First-principles data

Br2Cl3IPt2 (Cc); mBEEF (remark: doubtful: it includes the strain energy of another functional's geometry); ΔE_mix vs. C2/c PtI2Br and C2/c PtBrCl2: -14.12 meV/atom